- gas-phase dissociative ionization e⁻ + Te(tBu)2 → Te(tBu) + tBu⁺ + 2 e⁻: CCSD(T)//ωB97X-D3(BJ) (remark: not checked against measurements) thermochemical threshold at 0 K 8.80 eV
- the gas-phase dissociative ionization e⁻ + FeCl2 → FeCl + Cl⁺ + 2 e⁻: PBE0-D3(BJ)//ωB97X-D3(BJ) (remark: not checked against measurements; a ground state's spin is unsure) thermochemical threshold at 0 K 17.62 eV
- the gas-phase dissociative ionization e⁻ + SiF2(NHMe) → SiF(NHMe)⁺ + F + 2 e⁻: CCSD(T)//ωB97X-D3(BJ) (remark: not checked against measurements) thermochemical threshold at 0 K 13.55 eV
- electron-impact dissociative attachment of SiBr2I2 gas forming SiBr2I and I⁻: r2SCAN-D4//ωB97X-D3(BJ) (remark: not checked against measurements) thermochemical threshold at 0 K -0.24 eV
- the gas-phase dissociative ionization e⁻ + NiCl2(SMe2) → NiCl2 + Me2S⁺ + 2 e⁻: B2GP-PLYP-D3(BJ)//ωB97X-D3(BJ) (remark: not checked against measurements) thermochemical threshold at 0 K 9.69 eV
- gas-phase ion-pair formation e⁻ + WO2(OEt)2 → WO(OEt)2⁺ + O⁻ + e⁻: r2SCAN-D4//ωB97X-D3(BJ) (remark: not checked against measurements) thermochemical threshold at 0 K 12.61 eV
- electron-impact fragmentation of SiH(OH) gas into the cation Si(OH)⁺ and the atomic anion H⁻: B2GP-PLYP-D3(BJ)//ωB97X-D3(BJ) (remark: not checked against measurements) thermochemical threshold at 0 K 9.12 eV
- ion-pair production in the gas phase (e + In(NCO)3 → In(NCO)2⁺ + NCO⁻ + e): ωB97M-V//ωB97X-D3(BJ) (remark: not checked against measurements) thermochemical threshold at 0 K 8.14 eV
- the gas-phase dissociative electron attachment e⁻ + Ir(allyl)(CO)2 → Ir(CO)2⁻ + allyl: PBE0-D3(BJ)//ωB97X-D3(BJ) (remark: not checked against measurements) thermochemical threshold at 0 K 1.42 eV
- gas-phase dissociative ionization e⁻ + Fe(CO)4(NCMe) → Fe(CO)4⁺ + MeCN + 2 e⁻, NCMe: acetonitrile: PBE0-D3(BJ)//ωB97X-D3(BJ) (remark: not checked against measurements; the double hybrid and the other functionals disagree; a ground state's spin is unsure) thermochemical threshold at 0 K 8.23 eV
- the gas-phase ion-pair formation e⁻ + Ti(SH)4 → Ti(SH)3⁺ + SH⁻ + e⁻: CCSD(T)//ωB97X-D3(BJ) (remark: not checked against measurements; some of this molecule's thresholds have a large triples correction) thermochemical threshold at 0 K 8.60 eV
- the gas-phase dissociative ionization e⁻ + RuI(CO) → RuI⁺ + CO + 2 e⁻: CCSD(T)//ωB97X-D3(BJ) (remark: not checked against measurements; a ground state's spin is unsure) thermochemical threshold at 0 K 9.64 eV
- gas-phase dissociative electron attachment e⁻ + Ru(allyl)(CO) → Ru(allyl)⁻ + CO: r2SCAN-D4//ωB97X-D3(BJ) (remark: not checked against measurements; a ground state's spin is unsure; lacks the spin-orbit correction) thermochemical threshold at 0 K 2.06 eV
- gas-phase dissociative electron attachment e⁻ + Hf(NEtMe)2 → Hf(NEtMe) + NEtMe⁻: PBE0-D3(BJ)//ωB97X-D3(BJ) (remark: not checked against measurements) thermochemical threshold at 0 K 3.19 eV
- electron-impact cracking of Ni(CO)3(OH2) gas to Ni(CO)2(OH2)⁺ + CO + 2e⁻: ωB97M-V//ωB97X-D3(BJ) (remark: not checked against measurements; far from the other functionals; the double hybrid and the other functionals disagree) thermochemical threshold at 0 K 7.43 eV
- gas-phase ion-pair formation e⁻ + Zn(allyl)2 → Zn(allyl)⁺ + allyl⁻ + e⁻: PBE0-D3(BJ)//ωB97X-D3(BJ) (remark: not checked against measurements) thermochemical threshold at 0 K 8.74 eV
- gas-phase ion-pair formation e⁻ + AlMe(CF3) → AlMe⁺ + CF3⁻ + e⁻: B2GP-PLYP-D3(BJ)//ωB97X-D3(BJ) (remark: not checked against measurements) thermochemical threshold at 0 K 7.86 eV
- gas-phase electron–GaFCl collision process yielding the GaF⁺ fragment ion, a neutral Cl atom and 2 free electrons: PBE0-D3(BJ)//ωB97X-D3(BJ) (remark: not checked against measurements) thermochemical threshold at 0 K 12.43 eV
- gas-phase electron–AlBr3(CO) collision process yielding the AlBr2(CO)⁺ fragment ion, a neutral Br atom and 2 free electrons: CCSD(T)//ωB97X-D3(BJ) (remark: not checked against measurements) thermochemical threshold at 0 K 11.17 eV
- reaction PbCl2(g) + e⁻ → PbCl⁻(g) + Cl(g): PBE0-D3(BJ)//ωB97X-D3(BJ) (remark: not checked against measurements) thermochemical threshold at 0 K 2.15 eV
- ion-pair production in the gas phase (e + GeO(OH) → GeO⁺ + OH⁻ + e): ωB97M-V//ωB97X-D3(BJ) (remark: not checked against measurements) thermochemical threshold at 0 K 10.61 eV
- reaction WH2Cl(g) + e⁻ → WH2⁻(g) + Cl(g): PBE0-D3(BJ)//ωB97X-D3(BJ) (remark: not checked against measurements) thermochemical threshold at 0 K 3.67 eV
- electron-impact cracking of GeCl3(OCH2CF3) gas to GeCl3⁺ + OCH2CF3 + 2e⁻: r2SCAN-D4//ωB97X-D3(BJ) (remark: not checked against measurements) thermochemical threshold at 0 K 11.96 eV
- gas-phase EI fragmentation pathway Nb(O)H + e⁻ → NbO + H⁺ + 2e⁻: r2SCAN-D4//ωB97X-D3(BJ) (remark: not checked against measurements) thermochemical threshold at 0 K 16.28 eV
- gas-phase ion-pair formation e⁻ + Si(NEt2)(OMe)2 → Si(NEt2)(OMe)⁺ + OCH3⁻ + e⁻: PBE0-D3(BJ)//ωB97X-D3(BJ) (remark: not checked against measurements) thermochemical threshold at 0 K 9.00 eV
- gas-phase dissociative ionization e⁻ + nHexNH2 → CH3CH2CH2CH2CH2CHNH2 + H⁺ + 2 e⁻, parent molecule: hexylamine: CCSD(T)//ωB97X-D3(BJ) thermochemical threshold at 0 K 17.52 eV
- the gas-phase dissociative ionization e⁻ + NiCpH → NiCp + H⁺ + 2 e⁻: B2GP-PLYP-D3(BJ)//ωB97X-D3(BJ) (remark: not checked against measurements) thermochemical threshold at 0 K 15.76 eV
- gas-phase dissociative ionization e⁻ + Ir(acac)(cod) → Ir(acac)⁺ + cod + 2 e⁻, acac: acetylacetonato, cod: 1,5-cyclooctadiene: ωB97M-V//ωB97X-D3(BJ) (remark: not checked against measurements) thermochemical threshold at 0 K 11.78 eV
- gas-phase dissociative ionization e⁻ + ZnMe2(NHMe2) → ZnMe(NHMe2)⁺ + CH3 + 2 e⁻: PBE0-D3(BJ)//ωB97X-D3(BJ) (remark: not checked against measurements) thermochemical threshold at 0 K 7.83 eV
- gas-phase electron–NbCl4 collision process yielding the NbCl3⁺ fragment ion, a neutral Cl atom and 2 free electrons: PBE0-D3(BJ)//ωB97X-D3(BJ) (remark: not checked against measurements) thermochemical threshold at 0 K 12.13 eV
- the gas-phase dissociative electron attachment e⁻ + Sc(NH2)3 → Sc(NH2)2 + NH2⁻: ωB97M-V//ωB97X-D3(BJ) (remark: not checked against measurements) thermochemical threshold at 0 K 3.72 eV
- La(SH)⁻ formation through loss of neutral SH in DEA to gaseous La(SH)2: B2GP-PLYP-D3(BJ)//ωB97X-D3(BJ) (remark: not checked against measurements; spin-contaminated) thermochemical threshold at 0 K 3.08 eV